First-principles data

Within HSE06, the beryllium–indium complex (Be_Ga–In_Ga) in wurtzite GaN (charge 0, spin 1/2, about C1 symmetry, nucleus: Ga with 4 N at 1.93 to 1.95 Å, 1.94 Å from the atom with the most spin) is found to have a ⁶⁹Ga quadrupole coupling constant of 14.2 MHz, an asymmetry parameter η of 0.17, a spin density integrated over the atom's Voronoi cell of -0.005 electrons, a s-projected spin magnetization within the atom's PAW sphere of -0.005 electrons, a local p-channel spin population (PAW-sphere projection) of -0.011 electrons and a d-projected spin magnetization within the atom's PAW sphere of 0.009 electrons.